Calculated properties

LAK on r2SCAN geometries gives crystalline InAlP₂ (P-4m2) with 6.8×10²⁰ cm⁻³ of C impurities at 6.25% In-site occupancy (ordered alloy host, neutral dopants in a periodic supercell, lattice fixed at undoped r2SCAN values, Cs site, without spin-orbit coupling) (remark: not checked against measurements; another form is close in energy, and other methods may prefer it) a fraction of the conduction band edge state on carbon of 1.3 % and a CB edge exchange splitting (minority spin minus majority spin) of -0.017 eV.

r2SCAN gives layered hexagonal ZnO alloyed with Li and B (4.17% and 4.17% of the cation sublattice, respectively), flat layers imposed (0 GPa, Zn₄₄Li₂B₂O₄₈ quasirandom supercell, single configuration) (remark: not checked against measurements) an a-axis length of 3.356 Å and a c-axis lattice parameter of 4.578 Å.

HSE06-D3(BJ)//r2SCAN+rVV10 predicts that the etch step (*O)2Si(OH)2 + HF(g) + NH3(g) → (*O)SiF(OH)2 + *OH + NH3(g) (HF breaking the Si-O back bond, with NH3 as the proton's relay) on amorphous SiO₂ (4.1 OH/nm²) (site with one Si atom initially bonded to four O atoms (1.60, 1.63, 1.64, 1.64 Å), 1.45 nm² surface cell) (remark: r2SCAN+rVV10 missed its lab check on barriers; a better way to the gas may need less; a higher saddle may lie on the way; one patch of a glass that a learned potential made; one site of one small amorphous model; the saddle covers only a later part of the step; the surface is metastable, as it has a lower form) has an overall barrier including desorption (largest rise from any state to a later one) of 1.30 eV.

ωB97X-V gives the transition state of the gas-phase protolysis Ru(acac)2(CO)2 + HCl → Ru(acac)Cl(CO)2 + Hacac (singlet path; Hacac: acetylacetone (enol), acac: acetylacetonate) a H-O distance (forming bond) of 1.04 Å and a Mayer bond order (MBO) of the H–O bond being formed of 0.71.

r2SCAN+rVV10 predicts that an N atom (in C8H21N2Si; bonded to 2 C and Si) of reacted SiH2(NEt2)2 (split into C8H21N2Si (on Cu and O) and H (on Cu)) on bare, unpassivated (111) Cu₂O (adsorbate coverage of 0.81 per nm²) (remark: another termination may be more stable; the surface is metastable, as it has a lower form; includes a rearrangement of the slab; other products may be lower) has a distance from N to its nearest bonded C neighbour of 1.46 Å, a N-C bond length (max) of 1.47 Å, a N-Si bond distance of 1.70 Å and a height relative to the topmost heavy atom of the surface before adsorption of 2.6 Å.

r2SCAN+rVV10 gives the reaction Si-C + HCl → Si-Cl + H-C of one molecule with one Si-C bond in amorphous SiOC (9 at.% C, no H, modeled as Si₄₂C₁₀O₆₄) (at a 1.89 Å scissile bond chosen as representative, where the attacked silicon has 2 O and 2 C ligands and the leaving carbon binds 4 Si, its other bonds at 84°, 103° and 112° to this one) (remark: the glass is a bond-switching model) a ZPE correction to the energy of the unreacted molecule next to the bond (relative to the free gas and bare glass) of 0.09 eV.

CCSD(T)//ωB97X-D3(BJ) predicts that gaseous Ta(NMe2)2 (name: bis(dimethylamido)tantalum) (remark: not checked against measurements; a ground state's spin is unsure) has an IE_ad of 5.81 eV.

optB86b-vdW on r2SCAN geometries gives a Ge_N center in MoN [Pnma, no. 62] (element-rich limits at μi = μi(pure element) or where a vacancy formation energy reaches zero, other compounds neglected) (remark: not checked against measurements; the perfect host can distort, which makes this less sure) a solution energy of Ge under Mo-rich conditions, relative to bulk Ge of 3.93 eV and a solution energy of Ge under N-rich conditions, relative to bulk Ge of 5.01 eV.

PBEsol (partly with r2SCAN force constants) + T-matrix and Boltzmann transport gives Ta on C's site in 4H-SiC [P63mc] (4H polytype, quasi-cubic (k) C site, charge +3, Ta relaxed off the site, like an interstitial beside a vacancy, no free-carrier scattering, 1e20 defects/cm³, averaged over directions) (remark: the same calculation in r2SCAN missed its lab check on dopants that give free carriers; the defect's scattering is probably a little low; from a small supercell, whose images affect the defect strongly) a lattice contribution to the thermal conductivity at 200 K of 123 W/m-K, a lattice contribution to the thermal conductivity at 400 K of 70.9 W/m-K and a lattice contribution to the thermal conductivity at 600 K of 54.2 W/m-K.

HSE06 on r2SCAN geometries gives O_Sb at the Sb core of the 30° Shockley partial dislocation in AlSb [F-43m, no. 216] (Burgers vector 1/6⟨112⟩, line along ⟨110⟩, glide plane (111), core structure: glide set, with its core atoms paired along the line, one defect per 17.5 Å of line) (remark: the same calculation in r2SCAN missed its lab check in Si; includes the potential of a charged line, which depends on the cell) a segregation energy to the dislocation for charge state -1, sign chosen so that positive means attraction of 1.94 eV.

r2SCAN ΔSCF gives the Nb_Zr–Ge_Zr pair in m-ZrO₂ (charge -1, atom: Ge with 3 O at 1.94 to 2.03 Å, part of the defect) (remark: such values missed their lab check) a ΔEB(Ge 2p) relative to Ge_Zr (q = 0) of -2.02 eV, an initial-state term of ΔEB(Ge 2p) (reference: Ge on the Zr site, defect charge 0) of -2.00 eV and a final-state screening term in ΔEB(Ge 2p) relative to Ge_Zr(q = 0) of -0.02 eV.

rev-vdW-DF2 predicts that gaseous AgBrC5F6N2, the monomer of Ag3(C5BrF6N2)3 (C5BrF6N2 has SMILES FC(F)(F)c1n[n-]c(C(F)(F)F)c1Br) (from the crystal with space group Pbca, 8 formula units per primitive cell) has a net dipole moment of 7.76 D.

HSE06 gives a Si dangling bond (backed by two Si and one Ge) with added H near the interface of SiO2 on Si0.5Ge0.5(001) strained to Si (0.8 Å into the Si0.5Ge0.5 from interface 2) (remark: one site in one model; a lower structure may be missing; this method missed its lab check) a H dissociation energy to an interstitial site 8.4 Å into Si₀.₅Ge₀.₅, EF at EV of Si₀.₅Ge₀.₅ (positive if bound) of 2.44 eV, a binding energy (positive if bound) relative to interstitial H 8.4 Å into the Si₀.₅Ge₀.₅, Fermi level at mid-gap of Si₀.₅Ge₀.₅ of 2.53 eV and a binding energy of H (positive for bound) referenced to the H interstitial 8.4 Å deep in Si₀.₅Ge₀.₅, EF at the conduction-band minimum of Si₀.₅Ge₀.₅ of 1.84 eV.

HSE06 (partly with r2SCAN force constants) + T-matrix and Boltzmann transport predicts that a Cᵢ center in zinc-blende InP [F-43m, no. 216] (defects of charge +2 at 1×10²⁰ cm⁻³, 300 K, single-mode relaxation time approximation, no scattering by free electrons or holes) (remark: the same calculation in r2SCAN missed its lab check on dopants that give free carriers; the defect's scattering is probably a little low; from a small supercell, whose images affect the defect strongly) has a phonon frequency at 50% thermal conductivity accumulation of 0.77 THz and a phonon mean free path ℓ at which the normalised accumulated κ is 50% of 610 nm.

RPBE gives near-interface V_O, SiO₂ on the polar faces of Al₀.₂₅Ga₀.₇₅N (5.9 Å into the amorphous SiO2 from interface 1, the metal face, (0001), of Al0.25Ga0.75N against SiO2, total charge 0, reaction: among the atoms of Si-Si + H2, a step that breaks H-H and forms Si-H and Si-H) (remark: one path at one site in one model; may include a change elsewhere in the stack; the reactants have a lower arrangement; not checked against measurements) a relative energy of the initial state (zero: separated neutral site and H₂ gas molecule) of 0.58 eV.

HSE06 predicts that a regular Si-Si bond with added Cl near the interface of SiO2 on Si(001) (model 3) (1.6 Å into the Si from interface 1) (remark: one site in one model; the passivant doesn't stay bonded at the defect; the defect moves or rebonds away from this site; its depth differs with its charge) has a total spin magnetisation in charge state 0 of 1 μB, a length of the shortest bond formed by the Cl atom, with Si, charge state 0 of 2.062 Å, an IAO charge of the Cl atom, charge state 0 of -0.26 e and a highest Hirshfeld atomic spin density, on Si, q = 0 of 0.54 μB.